## HfRh3B (Pm-3m)
r2SCAN results
√⟨u²⟩ per Cartesian component for Hf at 298 K: 0.069 Å
√⟨u²⟩ per Cartesian component for Rh at 298 K: 0.071 Å
√⟨u²⟩ per Cartesian component for B at 298 K: 0.068 Å

## CaLaSn2 (Amm2)
PBEsol + SOC results
λ_ep: 0.37
Σλ_ν/λ for the three lowest phonon branches (ν = 1–3): 32 %
T_c: 0.12 K
superconducting critical temperature T_c (anisotropic calculation): 0.15 K
McMillan T_c: 0.14 K
Allen–Dynes T_c: 0.14 K

## ZrV(PO4)2 (C2/m)
r2SCAN+U and HSE06 results
static k value: 9

## In2 S5 Te1 (P1), hole transport
HSE06 + SOC results
Seebeck coefficient α for a doping density of 1e+18/cm³ at 600 K: 750 μV/K
Seebeck coefficient α for a doping density of 1e+19/cm³ at 600 K: 552 μV/K
Seebeck coefficient α for a doping density of 1e+20/cm³ at 600 K: 355 μV/K
Seebeck coefficient α for a doping density of 1e+21/cm³ at 600 K: 166 μV/K

## BaHo2CuO5 (Pnma), at 300 K
r2SCAN results
50% thermal conductivity accumulation frequency at 100 nm grain size: 60 cm⁻¹
90% thermal conductivity accumulation frequency at 100 nm grain size: 184 cm⁻¹

## dhcp cobalt
PBEsol results
current-weighted MFP at room temperature: 58 nm
spin polarisation of the current towards the majority spin: 89 %

## Sr4Bi2O (P21/m), electrons
r2SCAN + SOC results
remark: The undoped crystal's own electrons and holes change the coefficient by 10 μV/K or more up to 10¹⁸ per cm³ at 600 K and up to 10¹⁹ at 900 K, and the second set's often at heavier doping and lower temperature too. Those values hang on the gap, and on giving electrons and holes the same relaxation time. r2SCAN usually makes a gap too narrow. HSE06 gives these bands a gap of 0.14 eV
largest ratio of power factor to scattering time at room temperature: 1.5 ×10¹⁰ W/(m K² s)
largest ratio of power factor to scattering time at 600 K: 8.3 ×10¹⁰ W/(m K² s)
largest ratio of power factor to scattering time at 900 K: 18 ×10¹⁰ W/(m K² s)

## Ca1 S3 Sr2 (P-3m1)
r2SCAN+rVV10 results
constant-volume specific heat (Cv, 298 K): 0.450 J/g·K